Calculated properties

We ran DFT (PBEsol) on Ti<sub>2</sub>WCo<sub>3</sub>Ge<sub>3</sub>(010) in Amm2, #38 (5.2 Å thin film) and found that its vacuum work function is 4.03 eV.

When Ni<sub>3</sub>Ge(100) in I4/mmm, #139 (3.6 Å thin film) is calculated with hybrid DFT (HSE06), the vacuum work function is 4.71 eV.

When the (100) surface of TiW2 in I4/mmm (11.0 Å film) is calculated with DFT (PBEsol), the vacuum work function is 4.01 eV.

We ran DFT (PBEsol) on the (110) surface of RuCo2Al in Fm-3m (8.2 Å film) and found that its vacuum work function is 4.98 eV.

We ran DFT (r2SCAN) on a sheet of Nb<sub>3</sub>WSe<sub>8</sub> and found that its vacuum work function is 5.59 eV.

When Sc<sub>3</sub>CAs(100) in Cmcm, #63 (7.1 Å thin film) is calculated with DFT (PBEsol), the vacuum work function is 3.15 eV.

We ran DFT (r2SCAN) on Ti<sub>3</sub>FeRh<sub>2</sub>(110) in P4/mmm, #123 (8.2 Å thin film) and found that its vacuum work function is 4.35 eV.

We ran DFT (PBEsol) on the (110) surface of Co3Ga2 in P4/mmm (5.9 Å film) and found that its vacuum work function is 4.91 eV.

We ran hybrid DFT (HSE06) on Ti<sub>3</sub>Ru<sub>4</sub>Zn(11-20) in R-3m, #166 (8.6 Å thin film) and found that its vacuum work function is 4.58 eV.

We ran HSE03 on the (100) surface of ZrS in P4/nmm (16.1 Å film) and found that its vacuum work function is 3.28 eV.

We ran DFT (r2SCAN) on FeCr<sub>2</sub>Se<sub>4</sub>(010) in C2/m, #12 (5.4 Å thin film) and found that its vacuum work function is 5.35 eV.

When a sheet of TaSnSSe<sub>3</sub> is calculated with MS2 (remark: doubtful), the vacuum work function is 5.26 eV.